Computed values

compound  space group  system  theory  remark  result  observed
iridium  Fm-3m  brittle cleavage along a (111) sheet of Ca solutes occupying Ir lattice sites, calcium sheet concentration 3.91/nm², equivalent to 1 in every 4 primitive planar cells, neutral supercell, split at an interlayer distance of 2.22 Å and then relaxed, Ca on the exposed face  r2SCAN  -  workfunction (of the face with Ca) 2.96 eV  -
Cu  Fm-3m  cleavage through a sheet of P on Cu sites in the (100) plane, 3.92 P per nm² or 1 per 4 primitive cells of the plane, neutral cell, cut between atomic planes 1.79 Å apart, with P on the relaxed surface after cleaving  r2SCAN  -  workfunction (of the face with P) 4.39 eV  -
cobalt  Fm-3m  (775) face, stepped surface with (111) terraces, unreconstructed  RPBE on rescaled PBEsol geometries  not checked against measurements  workfunction 4.59 eV  Co (fcc, Fm-3m): work function = 5 eV
molybdenum disilicide  I4/mmm  brittle cleavage on a (001) plane containing an interstitial oxygen layer, C11b structure with 2.44 O atoms per nm² (equivalently 1 per 4 2D primitive cells), neutral cell, separation between planes 1.33 Å apart, both faces terminated by Si, relaxed fracture surface with O on it  r2SCAN  -  workfunction (of the face with O) 4.88 eV  -